Relaxed structures from a DFT study of HCHO adsorbed on Ir(111) precovered with 2.9 CH2CHCH2 per nm²

They can include metastable forms and reference structures, such as a clean host or a free molecule. Learned potentials proposed many of the starting structures, and made any amorphous part.

A slab (C10H17Ir96O), relaxed in rev-vdW-DF2 with the first 64 atoms held:
124
Lattice="10.9144 0 0 -5.4572 9.4522 0 0 0 27.5" pbc="T T F"
Ir 1.364 0.788 6
Ir 4.093 0.788 6
Ir 6.822 0.788 6
Ir 9.55 0.788 6
Ir 0 3.151 6
Ir 2.729 3.151 6
Ir 5.457 3.151 6
Ir 8.186 3.151 6
Ir -1.364 5.514 6
Ir 1.364 5.514 6
Ir 4.093 5.514 6
Ir 6.822 5.514 6
Ir -2.729 7.877 6
Ir 0 7.877 6
Ir 2.729 7.877 6
Ir 5.457 7.877 6
Ir 0 0 8.228
Ir 2.729 0 8.228
Ir 5.457 0 8.228
Ir 8.186 0 8.228
Ir -1.364 2.363 8.228
Ir 1.364 2.363 8.228
Ir 4.093 2.363 8.228
Ir 6.822 2.363 8.228
Ir -2.729 4.726 8.228
Ir 0 4.726 8.228
Ir 2.729 4.726 8.228
Ir 5.457 4.726 8.228
Ir -4.093 7.089 8.228
Ir -1.364 7.089 8.228
Ir 1.364 7.089 8.228
Ir 4.093 7.089 8.228
Ir 0 1.575 10.456
Ir 2.729 1.575 10.456
Ir 5.457 1.575 10.456
Ir 8.186 1.575 10.456
Ir -1.364 3.938 10.456
Ir 1.364 3.938 10.456
Ir 4.093 3.938 10.456
Ir 6.822 3.938 10.456
Ir -2.729 6.301 10.456
Ir 0 6.301 10.456
Ir 2.729 6.301 10.456
Ir 5.457 6.301 10.456
Ir -4.093 8.665 10.456
Ir -1.364 8.665 10.456
Ir 1.364 8.665 10.456
Ir 4.093 8.665 10.456
Ir 1.364 0.788 12.684
Ir 4.093 0.788 12.684
Ir 6.822 0.788 12.684
Ir 9.55 0.788 12.684
Ir 0 3.151 12.684
Ir 2.729 3.151 12.684
Ir 5.457 3.151 12.684
Ir 8.186 3.151 12.684
Ir -1.364 5.514 12.684
Ir 1.364 5.514 12.684
Ir 4.093 5.514 12.684
Ir 6.822 5.514 12.684
Ir -2.729 7.877 12.684
Ir 0 7.877 12.684
Ir 2.729 7.877 12.684
Ir 5.457 7.877 12.684
Ir 8.198 0.003 14.912
Ir -1.347 2.339 14.921
Ir 1.374 2.361 14.901
Ir 4.113 2.36 14.884
Ir 6.837 2.354 14.915
Ir -2.728 4.731 14.922
Ir 0.014 4.721 14.885
Ir 2.732 4.731 14.914
Ir 5.468 4.718 14.878
Ir -4.09 7.085 14.882
Ir -1.363 7.089 14.926
Ir 1.381 7.095 14.892
Ir 4.094 7.093 14.926
Ir -2.723 9.441 14.886
Ir 0 9.442 14.947
Ir 5.452 9.448 14.97
Ir 2.774 1.569 17.026
Ir 4.098 3.938 17.038
Ir -1.335 3.967 17.026
Ir 5.492 6.256 17.044
Ir 0.03 1.602 17.145
Ir 8.223 1.597 17.131
Ir 0.044 6.278 17.055
Ir -4.077 8.662 17.054
Ir 1.374 8.674 17.051
Ir 5.437 1.598 17.16
Ir 1.364 3.93 17.193
Ir 6.816 3.924 17.182
Ir -2.718 6.269 17.18
Ir 2.742 6.274 17.162
Ir -1.325 8.663 17.193
Ir 4.125 8.639 17.258
O 0.416 1.978 19.098
C 5.643 2.174 19.206
C 8.109 2.211 19.17
C 6.863 3.032 19.168
C 1.038 3.223 19.171
C -2.702 6.407 19.319
C 2.863 6.564 19.268
C -2.597 7.843 19.274
C 3.115 8.01 19.286
C -1.37 8.584 19.338
H -3.528 8.429 19.368
C 4.411 8.595 19.396
H 9.016 2.759 19.465
H 2.244 8.659 19.455
H 4.743 2.698 19.561
H 3.996 0.151 19.72
H 2.016 3.154 19.684
H 0.385 3.966 19.674
H -1.828 5.882 19.724
H 3.693 5.965 19.669
H 7.26 6.023 19.698
H 1.903 6.278 19.716
H 5.223 7.919 19.685
H -0.501 8.037 19.724
H 9.976 0.165 19.766
H 5.791 1.241 19.776
H 8.029 1.293 19.779
H 6.857 3.916 19.829

A slab (C10H17Ir96O), relaxed in rev-vdW-DF2 with the first 64 atoms held:
124
Lattice="10.9144 0 0 -5.4572 9.4522 0 0 0 27.5" pbc="T T F"
Ir 1.364 0.788 6
Ir 4.093 0.788 6
Ir 6.822 0.788 6
Ir 9.55 0.788 6
Ir 0 3.151 6
Ir 2.729 3.151 6
Ir 5.457 3.151 6
Ir 8.186 3.151 6
Ir -1.364 5.514 6
Ir 1.364 5.514 6
Ir 4.093 5.514 6
Ir 6.822 5.514 6
Ir -2.729 7.877 6
Ir 0 7.877 6
Ir 2.729 7.877 6
Ir 5.457 7.877 6
Ir 0 0 8.228
Ir 2.729 0 8.228
Ir 5.457 0 8.228
Ir 8.186 0 8.228
Ir -1.364 2.363 8.228
Ir 1.364 2.363 8.228
Ir 4.093 2.363 8.228
Ir 6.822 2.363 8.228
Ir -2.729 4.726 8.228
Ir 0 4.726 8.228
Ir 2.729 4.726 8.228
Ir 5.457 4.726 8.228
Ir -4.093 7.089 8.228
Ir -1.364 7.089 8.228
Ir 1.364 7.089 8.228
Ir 4.093 7.089 8.228
Ir 0 1.575 10.456
Ir 2.729 1.575 10.456
Ir 5.457 1.575 10.456
Ir 8.186 1.575 10.456
Ir -1.364 3.938 10.456
Ir 1.364 3.938 10.456
Ir 4.093 3.938 10.456
Ir 6.822 3.938 10.456
Ir -2.729 6.301 10.456
Ir 0 6.301 10.456
Ir 2.729 6.301 10.456
Ir 5.457 6.301 10.456
Ir -4.093 8.665 10.456
Ir -1.364 8.665 10.456
Ir 1.364 8.665 10.456
Ir 4.093 8.665 10.456
Ir 1.364 0.788 12.684
Ir 4.093 0.788 12.684
Ir 6.822 0.788 12.684
Ir 9.55 0.788 12.684
Ir 0 3.151 12.684
Ir 2.729 3.151 12.684
Ir 5.457 3.151 12.684
Ir 8.186 3.151 12.684
Ir -1.364 5.514 12.684
Ir 1.364 5.514 12.684
Ir 4.093 5.514 12.684
Ir 6.822 5.514 12.684
Ir -2.729 7.877 12.684
Ir 0 7.877 12.684
Ir 2.729 7.877 12.684
Ir 5.457 7.877 12.684
Ir 8.194 0.007 14.938
Ir 1.371 2.353 14.906
Ir 4.092 2.367 14.89
Ir 6.834 2.364 14.932
Ir 9.542 2.353 14.894
Ir -2.725 4.728 14.914
Ir 0.022 4.712 14.946
Ir 2.741 4.74 14.895
Ir -4.082 7.074 14.901
Ir -1.359 7.079 14.918
Ir 1.366 7.088 14.899
Ir 4.1 7.082 14.924
Ir -2.721 9.432 14.889
Ir 0.001 9.444 14.889
Ir 5.449 9.431 14.887
Ir 5.461 4.71 14.97
Ir 5.437 1.554 17.046
Ir -1.331 3.904 17.041
Ir -4.101 8.693 17.029
Ir 1.314 8.677 17.041
Ir -0.011 1.548 17.057
Ir 2.722 1.557 17.125
Ir 1.384 3.945 17.117
Ir 4.065 3.964 17.107
Ir 5.514 6.315 17.142
Ir 2.693 6.35 17.112
Ir 6.802 3.928 17.159
Ir -2.698 6.32 17.166
Ir 0.006 6.277 17.15
Ir 4.128 8.641 17.189
Ir -1.385 8.698 17.156
Ir 8.188 1.541 17.266
O 2.733 3.698 18.847
C 2.738 2.297 19.08
C -0.567 6.127 19.193
C -1.917 6.768 19.164
C 5.316 6.775 19.205
C 2.846 6.926 19.162
C 4.13 7.674 19.173
C -1.818 8.259 19.194
C 8.076 2.804 19.299
C 6.908 3.674 19.272
C 8.049 1.384 19.412
H -1.866 3.292 19.452
H -0.57 5.083 19.534
H 1.99 7.54 19.477
H -2.743 8.759 19.517
H 1.826 2.003 19.629
H 3.653 2.007 19.625
H 5.986 3.199 19.636
H 6.222 7.257 19.594
H 7.107 0.915 19.715
H 7.072 4.653 19.735
H 5.127 5.822 19.726
H 2.855 5.964 19.705
H 8.945 0.906 19.811
H -2.684 6.322 19.823
H 0.182 6.694 19.769
H -0.963 8.639 19.779
H 4.186 8.557 19.831

A slab (C10H17Ir96O), relaxed in rev-vdW-DF2 with the first 64 atoms held:
124
Lattice="10.9144 0 0 -5.4572 9.4522 0 0 0 27.5" pbc="T T F"
Ir 1.364 0.788 6
Ir 4.093 0.788 6
Ir 6.822 0.788 6
Ir 9.55 0.788 6
Ir 0 3.151 6
Ir 2.729 3.151 6
Ir 5.457 3.151 6
Ir 8.186 3.151 6
Ir -1.364 5.514 6
Ir 1.364 5.514 6
Ir 4.093 5.514 6
Ir 6.822 5.514 6
Ir -2.729 7.877 6
Ir 0 7.877 6
Ir 2.729 7.877 6
Ir 5.457 7.877 6
Ir 0 0 8.228
Ir 2.729 0 8.228
Ir 5.457 0 8.228
Ir 8.186 0 8.228
Ir -1.364 2.363 8.228
Ir 1.364 2.363 8.228
Ir 4.093 2.363 8.228
Ir 6.822 2.363 8.228
Ir -2.729 4.726 8.228
Ir 0 4.726 8.228
Ir 2.729 4.726 8.228
Ir 5.457 4.726 8.228
Ir -4.093 7.089 8.228
Ir -1.364 7.089 8.228
Ir 1.364 7.089 8.228
Ir 4.093 7.089 8.228
Ir 0 1.575 10.456
Ir 2.729 1.575 10.456
Ir 5.457 1.575 10.456
Ir 8.186 1.575 10.456
Ir -1.364 3.938 10.456
Ir 1.364 3.938 10.456
Ir 4.093 3.938 10.456
Ir 6.822 3.938 10.456
Ir -2.729 6.301 10.456
Ir 0 6.301 10.456
Ir 2.729 6.301 10.456
Ir 5.457 6.301 10.456
Ir -4.093 8.665 10.456
Ir -1.364 8.665 10.456
Ir 1.364 8.665 10.456
Ir 4.093 8.665 10.456
Ir 1.364 0.788 12.684
Ir 4.093 0.788 12.684
Ir 6.822 0.788 12.684
Ir 9.55 0.788 12.684
Ir 0 3.151 12.684
Ir 2.729 3.151 12.684
Ir 5.457 3.151 12.684
Ir 8.186 3.151 12.684
Ir -1.364 5.514 12.684
Ir 1.364 5.514 12.684
Ir 4.093 5.514 12.684
Ir 6.822 5.514 12.684
Ir -2.729 7.877 12.684
Ir 0 7.877 12.684
Ir 2.729 7.877 12.684
Ir 5.457 7.877 12.684
Ir 5.458 0 14.911
Ir 8.201 0 14.934
Ir 1.379 2.349 14.911
Ir 4.107 2.348 14.923
Ir 6.816 2.357 14.928
Ir 9.545 2.357 14.884
Ir 0.029 4.729 14.95
Ir 2.745 4.72 14.873
Ir 8.19 4.717 14.888
Ir -1.348 7.086 14.916
Ir 1.362 7.088 14.887
Ir 4.112 7.095 14.921
Ir 6.82 7.081 14.881
Ir -2.719 9.434 14.911
Ir 5.458 9.446 14.887
Ir 5.451 4.713 14.976
Ir -1.341 3.927 17.038
Ir -2.738 6.284 17.033
Ir 2.721 6.307 17.034
Ir 1.386 8.636 17.03
Ir -4.074 8.68 17.044
Ir -0.017 1.577 17.051
Ir 1.398 3.946 17.098
Ir 4.07 3.952 17.109
Ir 6.873 3.957 17.149
Ir 2.726 1.544 17.154
Ir 5.479 1.531 17.153
Ir 8.2 1.603 17.192
Ir 5.469 6.284 17.172
Ir -1.386 8.642 17.166
Ir 4.081 8.686 17.202
Ir 0.013 6.279 17.291
O 2.673 3.72 18.854
C 2.628 2.318 19.095
C 6.115 1.409 19.187
C 7.438 2.091 19.176
C 7.28 3.572 19.201
C 5.386 6.417 19.31
C -0.106 7.322 19.297
C 5.288 7.855 19.285
C -1.304 8.181 19.25
C -0.107 5.903 19.417
H -4.684 8.422 19.381
C 4.072 8.607 19.351
H 6.181 0.373 19.538
H 0.846 7.829 19.501
H 1.676 2.059 19.59
H 8.173 4.106 19.555
H -2.216 7.645 19.556
H 9.62 0.173 19.741
H 3.491 2.01 19.705
H -1.042 5.406 19.689
H 4.501 5.883 19.681
H 6.329 6.032 19.711
H 3.193 8.064 19.718
H 8.214 1.676 19.842
H 5.354 1.954 19.773
H 6.39 3.905 19.761
H 0.798 5.402 19.773
H -1.205 9.122 19.805

A slab (C10H17Ir96O), relaxed in rev-vdW-DF2 with the first 64 atoms held:
124
Lattice="10.9144 0 0 -5.4572 9.4522 0 0 0 27.5" pbc="T T F"
Ir 1.364 0.788 6
Ir 4.093 0.788 6
Ir 6.822 0.788 6
Ir 9.55 0.788 6
Ir 0 3.151 6
Ir 2.729 3.151 6
Ir 5.457 3.151 6
Ir 8.186 3.151 6
Ir -1.364 5.514 6
Ir 1.364 5.514 6
Ir 4.093 5.514 6
Ir 6.822 5.514 6
Ir -2.729 7.877 6
Ir 0 7.877 6
Ir 2.729 7.877 6
Ir 5.457 7.877 6
Ir 0 0 8.228
Ir 2.729 0 8.228
Ir 5.457 0 8.228
Ir 8.186 0 8.228
Ir -1.364 2.363 8.228
Ir 1.364 2.363 8.228
Ir 4.093 2.363 8.228
Ir 6.822 2.363 8.228
Ir -2.729 4.726 8.228
Ir 0 4.726 8.228
Ir 2.729 4.726 8.228
Ir 5.457 4.726 8.228
Ir -4.093 7.089 8.228
Ir -1.364 7.089 8.228
Ir 1.364 7.089 8.228
Ir 4.093 7.089 8.228
Ir 0 1.575 10.456
Ir 2.729 1.575 10.456
Ir 5.457 1.575 10.456
Ir 8.186 1.575 10.456
Ir -1.364 3.938 10.456
Ir 1.364 3.938 10.456
Ir 4.093 3.938 10.456
Ir 6.822 3.938 10.456
Ir -2.729 6.301 10.456
Ir 0 6.301 10.456
Ir 2.729 6.301 10.456
Ir 5.457 6.301 10.456
Ir -4.093 8.665 10.456
Ir -1.364 8.665 10.456
Ir 1.364 8.665 10.456
Ir 4.093 8.665 10.456
Ir 1.364 0.788 12.684
Ir 4.093 0.788 12.684
Ir 6.822 0.788 12.684
Ir 9.55 0.788 12.684
Ir 0 3.151 12.684
Ir 2.729 3.151 12.684
Ir 5.457 3.151 12.684
Ir 8.186 3.151 12.684
Ir -1.364 5.514 12.684
Ir 1.364 5.514 12.684
Ir 4.093 5.514 12.684
Ir 6.822 5.514 12.684
Ir -2.729 7.877 12.684
Ir 0 7.877 12.684
Ir 2.729 7.877 12.684
Ir 5.457 7.877 12.684
Ir 2.729 0.002 14.93
Ir 4.082 2.345 14.919
Ir 1.368 2.363 14.905
Ir 6.824 2.357 14.917
Ir 9.538 2.36 14.882
Ir -2.733 4.739 14.93
Ir 0.005 4.726 14.885
Ir 2.732 4.728 14.908
Ir 5.466 4.724 14.896
Ir -4.086 7.075 14.908
Ir -1.367 7.09 14.937
Ir 1.381 7.095 14.888
Ir 4.104 7.084 14.925
Ir -0.013 9.446 14.938
Ir 5.465 9.428 14.904
Ir 2.733 9.45 14.907
Ir -0.022 1.558 17.035
Ir -1.3 3.933 17.037
Ir 4.114 3.944 17.015
Ir 1.364 8.663 17.046
Ir 2.718 1.595 17.137
Ir 5.452 1.586 17.135
Ir 8.231 1.594 17.139
Ir 0.07 6.273 17.061
Ir -4.135 8.669 17.056
Ir 1.384 3.93 17.213
Ir 6.827 3.912 17.162
Ir -2.696 6.264 17.176
Ir 2.741 6.309 17.183
Ir 5.47 6.261 17.155
Ir -1.33 8.655 17.17
Ir 4.075 8.689 17.165
O 2.462 2.005 19.095
C 5.666 2.119 19.186
C 8.132 2.254 19.17
C 6.853 3.021 19.157
C 1.759 3.207 19.177
C 4.87 6.127 19.196
C 3.514 6.751 19.171
C 3.584 8.241 19.192
C -2.547 6.331 19.316
C -2.58 7.768 19.272
C -1.423 8.619 19.316
H -3.562 8.262 19.375
H 4.735 2.579 19.545
H 9.005 2.864 19.454
H 4.862 5.083 19.542
H 2.636 8.711 19.492
H 3.845 0.182 19.672
H 5.854 1.177 19.729
H 0.771 3.058 19.654
H 2.344 3.971 19.724
H 7.488 5.845 19.742
H -1.599 5.894 19.651
H -0.51 8.158 19.71
H 8.109 1.337 19.783
H 6.807 3.908 19.813
H 2.748 6.29 19.819
H 5.599 6.712 19.785
H 4.414 8.656 19.793

A slab (C10H17Ir96O), relaxed in rev-vdW-DF2 with the first 64 atoms held:
124
Lattice="10.9144 0 0 -5.4572 9.4522 0 0 0 27.5" pbc="T T F"
Ir 1.364 0.788 6
Ir 4.093 0.788 6
Ir 6.822 0.788 6
Ir 9.55 0.788 6
Ir 0 3.151 6
Ir 2.729 3.151 6
Ir 5.457 3.151 6
Ir 8.186 3.151 6
Ir -1.364 5.514 6
Ir 1.364 5.514 6
Ir 4.093 5.514 6
Ir 6.822 5.514 6
Ir -2.729 7.877 6
Ir 0 7.877 6
Ir 2.729 7.877 6
Ir 5.457 7.877 6
Ir 0 0 8.228
Ir 2.729 0 8.228
Ir 5.457 0 8.228
Ir 8.186 0 8.228
Ir -1.364 2.363 8.228
Ir 1.364 2.363 8.228
Ir 4.093 2.363 8.228
Ir 6.822 2.363 8.228
Ir -2.729 4.726 8.228
Ir 0 4.726 8.228
Ir 2.729 4.726 8.228
Ir 5.457 4.726 8.228
Ir -4.093 7.089 8.228
Ir -1.364 7.089 8.228
Ir 1.364 7.089 8.228
Ir 4.093 7.089 8.228
Ir 0 1.575 10.456
Ir 2.729 1.575 10.456
Ir 5.457 1.575 10.456
Ir 8.186 1.575 10.456
Ir -1.364 3.938 10.456
Ir 1.364 3.938 10.456
Ir 4.093 3.938 10.456
Ir 6.822 3.938 10.456
Ir -2.729 6.301 10.456
Ir 0 6.301 10.456
Ir 2.729 6.301 10.456
Ir 5.457 6.301 10.456
Ir -4.093 8.665 10.456
Ir -1.364 8.665 10.456
Ir 1.364 8.665 10.456
Ir 4.093 8.665 10.456
Ir 1.364 0.788 12.684
Ir 4.093 0.788 12.684
Ir 6.822 0.788 12.684
Ir 9.55 0.788 12.684
Ir 0 3.151 12.684
Ir 2.729 3.151 12.684
Ir 5.457 3.151 12.684
Ir 8.186 3.151 12.684
Ir -1.364 5.514 12.684
Ir 1.364 5.514 12.684
Ir 4.093 5.514 12.684
Ir 6.822 5.514 12.684
Ir -2.729 7.877 12.684
Ir 0 7.877 12.684
Ir 2.729 7.877 12.684
Ir 5.457 7.877 12.684
Ir 0.013 0.007 14.903
Ir -1.353 2.364 14.936
Ir 1.365 2.358 14.912
Ir 4.098 2.353 14.912
Ir 6.843 2.357 14.896
Ir -2.713 4.73 14.912
Ir 2.736 4.731 14.89
Ir 5.458 4.713 14.938
Ir -4.083 7.085 14.925
Ir -1.362 7.073 14.902
Ir 1.369 7.08 14.921
Ir 4.108 7.087 14.902
Ir -2.728 9.438 14.893
Ir 0.013 9.431 14.88
Ir 2.746 9.442 14.909
Ir 0.024 4.71 14.961
Ir 6.848 3.887 17.049
Ir 4.154 8.649 17.028
Ir -1.339 8.693 17.025
Ir 5.5 1.549 17.058
Ir 2.752 1.553 17.134
Ir 4.11 3.949 17.108
Ir 1.434 3.968 17.095
Ir 2.773 6.34 17.115
Ir 5.479 6.264 17.148
Ir 8.179 1.53 17.168
Ir -0.015 1.581 17.176
Ir -1.335 3.956 17.165
Ir -2.732 6.314 17.165
Ir -0.034 6.33 17.15
Ir -4.06 8.692 17.158
Ir 1.367 8.655 17.176
O 2.79 3.705 18.842
C 2.812 2.303 19.083
C 8.772 1.355 19.203
C -0.807 2.015 19.175
C -0.908 3.503 19.207
C 6.102 6.047 19.178
C -3.494 6.745 19.166
C 0.144 6.91 19.196
C 2.621 6.907 19.162
C 1.384 7.736 19.165
C -3.638 8.232 19.197
H 8.811 0.308 19.531
H 0.015 3.993 19.543
H 6.165 4.989 19.477
H -0.739 7.465 19.54
H 3.512 7.458 19.495
H -2.735 8.76 19.54
H 3.751 2.026 19.592
H 1.931 2.006 19.673
H 2.543 5.945 19.701
H -0.034 1.559 19.821
H 8.007 1.904 19.778
H -1.772 3.883 19.779
H 0.249 5.974 19.767
H -2.704 6.312 19.806
H 5.326 6.553 19.777
H -4.516 8.583 19.768
H 1.389 8.639 19.801

A slab (C10H17Ir96O), relaxed in rev-vdW-DF2 with the first 64 atoms held:
124
Lattice="10.9144 0 0 -5.4572 9.4522 0 0 0 27.5" pbc="T T F"
Ir 1.364 0.788 6
Ir 4.093 0.788 6
Ir 6.822 0.788 6
Ir 9.55 0.788 6
Ir 0 3.151 6
Ir 2.729 3.151 6
Ir 5.457 3.151 6
Ir 8.186 3.151 6
Ir -1.364 5.514 6
Ir 1.364 5.514 6
Ir 4.093 5.514 6
Ir 6.822 5.514 6
Ir -2.729 7.877 6
Ir 0 7.877 6
Ir 2.729 7.877 6
Ir 5.457 7.877 6
Ir 0 0 8.228
Ir 2.729 0 8.228
Ir 5.457 0 8.228
Ir 8.186 0 8.228
Ir -1.364 2.363 8.228
Ir 1.364 2.363 8.228
Ir 4.093 2.363 8.228
Ir 6.822 2.363 8.228
Ir -2.729 4.726 8.228
Ir 0 4.726 8.228
Ir 2.729 4.726 8.228
Ir 5.457 4.726 8.228
Ir -4.093 7.089 8.228
Ir -1.364 7.089 8.228
Ir 1.364 7.089 8.228
Ir 4.093 7.089 8.228
Ir 0 1.575 10.456
Ir 2.729 1.575 10.456
Ir 5.457 1.575 10.456
Ir 8.186 1.575 10.456
Ir -1.364 3.938 10.456
Ir 1.364 3.938 10.456
Ir 4.093 3.938 10.456
Ir 6.822 3.938 10.456
Ir -2.729 6.301 10.456
Ir 0 6.301 10.456
Ir 2.729 6.301 10.456
Ir 5.457 6.301 10.456
Ir -4.093 8.665 10.456
Ir -1.364 8.665 10.456
Ir 1.364 8.665 10.456
Ir 4.093 8.665 10.456
Ir 1.364 0.788 12.684
Ir 4.093 0.788 12.684
Ir 6.822 0.788 12.684
Ir 9.55 0.788 12.684
Ir 0 3.151 12.684
Ir 2.729 3.151 12.684
Ir 5.457 3.151 12.684
Ir 8.186 3.151 12.684
Ir -1.364 5.514 12.684
Ir 1.364 5.514 12.684
Ir 4.093 5.514 12.684
Ir 6.822 5.514 12.684
Ir -2.729 7.877 12.684
Ir 0 7.877 12.684
Ir 2.729 7.877 12.684
Ir 5.457 7.877 12.684
Ir 2.736 0.012 14.924
Ir 8.192 0.002 14.91
Ir 4.085 2.343 14.92
Ir 1.372 2.363 14.901
Ir 6.825 2.355 14.912
Ir 9.541 2.355 14.884
Ir -2.728 4.734 14.925
Ir 0.006 4.727 14.884
Ir 2.724 4.726 14.921
Ir 5.464 4.713 14.874
Ir -4.078 7.087 14.88
Ir -1.361 7.093 14.931
Ir 1.382 7.096 14.894
Ir 4.094 7.091 14.923
Ir -0.006 9.443 14.949
Ir 5.451 9.427 14.926
Ir -0.016 1.571 17.034
Ir -1.297 3.938 17.038
Ir 4.135 3.971 17.027
Ir 5.502 6.265 17.044
Ir -4.102 8.667 17.046
Ir 2.732 1.603 17.129
Ir 5.458 1.599 17.141
Ir 8.235 1.606 17.138
Ir 0.053 6.272 17.058
Ir 1.374 8.676 17.05
Ir 1.384 3.927 17.214
Ir 6.827 3.933 17.177
Ir -2.707 6.268 17.168
Ir 2.748 6.287 17.162
Ir -1.319 8.654 17.193
Ir 4.125 8.651 17.292
O 2.445 1.976 19.088
C 5.667 2.154 19.19
C 8.131 2.256 19.173
C 6.863 3.044 19.163
C 1.768 3.194 19.174
C -2.675 6.451 19.299
C 2.893 6.629 19.259
C -2.562 7.892 19.255
C 3.168 8.075 19.286
H -3.491 8.483 19.342
C -1.341 8.633 19.344
C 4.473 8.635 19.419
H 4.741 2.627 19.544
H 9.012 2.852 19.46
H 2.307 8.731 19.478
H 4.01 0.207 19.7
H 5.848 1.216 19.741
H 0.787 3.069 19.673
H 2.381 3.947 19.704
H -1.803 5.928 19.709
H 3.717 6.021 19.661
H 7.288 6.077 19.693
H 1.932 6.36 19.719
H 5.28 7.953 19.704
H -0.471 8.092 19.734
H 10.04 0.199 19.806
H 8.082 1.349 19.802
H 6.829 3.93 19.822

A slab (C9H15Ir96), relaxed in rev-vdW-DF2 with the first 64 atoms held:
120
Lattice="10.9144 0 0 -5.4572 9.4522 0 0 0 27.5" pbc="T T F"
Ir 1.364 0.788 6
Ir 4.093 0.788 6
Ir 6.822 0.788 6
Ir 9.55 0.788 6
Ir 0 3.151 6
Ir 2.729 3.151 6
Ir 5.457 3.151 6
Ir 8.186 3.151 6
Ir -1.364 5.514 6
Ir 1.364 5.514 6
Ir 4.093 5.514 6
Ir 6.822 5.514 6
Ir -2.729 7.877 6
Ir 0 7.877 6
Ir 2.729 7.877 6
Ir 5.457 7.877 6
Ir 0 0 8.228
Ir 2.729 0 8.228
Ir 5.457 0 8.228
Ir 8.186 0 8.228
Ir -1.364 2.363 8.228
Ir 1.364 2.363 8.228
Ir 4.093 2.363 8.228
Ir 6.822 2.363 8.228
Ir -2.729 4.726 8.228
Ir 0 4.726 8.228
Ir 2.729 4.726 8.228
Ir 5.457 4.726 8.228
Ir -4.093 7.089 8.228
Ir -1.364 7.089 8.228
Ir 1.364 7.089 8.228
Ir 4.093 7.089 8.228
Ir 0 1.575 10.456
Ir 2.729 1.575 10.456
Ir 5.457 1.575 10.456
Ir 8.186 1.575 10.456
Ir -1.364 3.938 10.456
Ir 1.364 3.938 10.456
Ir 4.093 3.938 10.456
Ir 6.822 3.938 10.456
Ir -2.729 6.301 10.456
Ir 0 6.301 10.456
Ir 2.729 6.301 10.456
Ir 5.457 6.301 10.456
Ir -4.093 8.665 10.456
Ir -1.364 8.665 10.456
Ir 1.364 8.665 10.456
Ir 4.093 8.665 10.456
Ir 1.364 0.788 12.684
Ir 4.093 0.788 12.684
Ir 6.822 0.788 12.684
Ir 9.55 0.788 12.684
Ir 0 3.151 12.684
Ir 2.729 3.151 12.684
Ir 5.457 3.151 12.684
Ir 8.186 3.151 12.684
Ir -1.364 5.514 12.684
Ir 1.364 5.514 12.684
Ir 4.093 5.514 12.684
Ir 6.822 5.514 12.684
Ir -2.729 7.877 12.684
Ir 0 7.877 12.684
Ir 2.729 7.877 12.684
Ir 5.457 7.877 12.684
Ir 8.196 0.005 14.917
Ir 1.373 2.36 14.891
Ir 4.112 2.355 14.894
Ir 6.828 2.353 14.921
Ir 9.541 2.35 14.895
Ir -2.731 4.732 14.934
Ir 0 4.734 14.879
Ir 2.741 4.742 14.903
Ir 5.471 4.716 14.885
Ir -4.085 7.084 14.892
Ir -1.367 7.096 14.928
Ir 1.381 7.105 14.895
Ir 4.094 7.095 14.924
Ir -2.718 9.444 14.894
Ir 5.447 9.428 14.936
Ir -0.003 9.446 14.952
Ir -1.296 3.941 17.044
Ir 4.09 3.946 17.043
Ir 0.038 1.592 17.063
Ir 2.724 1.592 17.056
Ir 8.241 1.605 17.142
Ir 1.376 3.934 17.07
Ir 0.045 6.275 17.055
Ir 5.494 6.259 17.05
Ir -4.09 8.675 17.056
Ir 1.371 8.678 17.055
Ir 5.426 1.599 17.157
Ir 6.818 3.924 17.183
Ir -2.711 6.265 17.18
Ir 2.743 6.277 17.166
Ir -1.329 8.667 17.192
Ir 4.127 8.654 17.274
C 5.635 2.167 19.204
C 8.104 2.223 19.183
C 6.85 3.033 19.169
C -2.671 6.384 19.32
C 2.882 6.599 19.266
C -2.576 7.82 19.278
C 3.136 8.046 19.282
C -1.358 8.575 19.337
H -3.512 8.395 19.373
C 4.431 8.629 19.409
H 8.993 2.795 19.491
H 2.265 8.694 19.459
H 4.732 2.682 19.561
H 3.998 0.14 19.723
H -1.79 5.862 19.711
H 3.713 6.001 19.666
H 7.295 5.993 19.706
H 1.925 6.313 19.722
H -0.48 8.037 19.715
H 5.245 7.958 19.702
H 9.98 0.195 19.794
H 5.791 1.233 19.769
H 8.024 1.307 19.794
H 6.832 3.919 19.827
